First-principles data

CO2* → CO* + O* on Mo(110) precovered with 5.3 C/nm², lateral cell area: 1.12 nm² / r²SCAN+rVV10//rev-vdW-DF2 (remark: the same calculation in rev-vdW-DF2 missed its lab check on clean surfaces' barriers; the surface itself rearranges; the layer rearranges into a lower form than its reference; the layer has a lower arrangement that the search missed) / reverse barrier referenced to the products adsorbed separately 2.00 eV
decomposition of adsorbed CCHCHCHCCHCHC to adsorbed CHCHCHC and adsorbed CCHCHC on Rh(111) with 6.0 preadsorbed O atoms per nm², lateral cell area: 1.01 nm² / r²SCAN+rVV10//rev-vdW-DF2 (remark: the same calculation in rev-vdW-DF2 missed its lab check on clean surfaces' barriers; the layer rearranges into a higher form than its reference, and a lower one may exist; the slab's lower magnetic state isn't used) / reverse barrier referenced to the products adsorbed separately 0.85 eV / transition-state destabilisation relative to the clean surface, both energies referenced to the gas (positive = less stable) 1.53 eV
BCl2* → BCl* + Cl* on Ru(0001) precovered with 23.6 B/nm², lateral cell area: 1.02 nm² / optB88-vdW//rev-vdW-DF2 (remark: the same calculation in rev-vdW-DF2 missed its lab check on clean surfaces' barriers; the surface itself rearranges; the layer has a lower arrangement that the search missed; the barrier may be too high, as the path starts above the reactants' lowest state; the layer rearranges into a lower form than its reference; the search may have missed a lower arrangement of the layer) / reverse barrier referenced to the products adsorbed separately 1.29 eV